Compound; Space group; Functional; Excess of the least direct gap over the band gap by DD-r2SCANH [eV]
LuNaP2S6; C2, No. 5; DD-r2SCANH with spin-orbit coupling; 0.03
AsCuF6N2; P2_12_12_1, No. 19; DD-r2SCANH with spin-orbit coupling; 0.01
CuAu-I ordered As2GaIn; -; DD-r2SCANH with spin-orbit coupling; 0.00
F18Ga3K4Li3Tl2; P-3m1, No. 164; DD-r2SCANH with spin-orbit coupling; 0.09
Cu3TaSe2S2; F-43m; DD-r2SCANH with spin-orbit coupling; 0.22
V2W3O14; P21/m; DD-r2SCANH with spin-orbit coupling; 0.00
AcNbO4; I41/a; DD-r2SCANH with spin-orbit coupling; 0.07
MgZrS3; C2/m; DD-r2SCANH with spin-orbit coupling; 0.11
AlGaSb2; R3m, No. 160; DD-r2SCANH with spin-orbit coupling; 0.00
Cd2F2S; P-3m1, No. 164; DD-r2SCANH with spin-orbit coupling; 0.02
Ga2GeMgP4; I-4, No. 82; DD-r2SCANH with spin-orbit coupling; 0.11
BaCu2GeS2Se2; P3_121, No. 152; DD-r2SCANH with spin-orbit coupling; 0.00
BaHgS2; Pa-3, No. 205; DD-r2SCANH with spin-orbit coupling; 0.13
F4O4TeZn3; P2/c, No. 13; DD-r2SCANH with spin-orbit coupling; 0.00
BiLiOTe; P4/nmm, No. 129; DD-r2SCANH with spin-orbit coupling; 0.08
InSe2Y; R-3m, No. 166; DD-r2SCANH with spin-orbit coupling; 0.97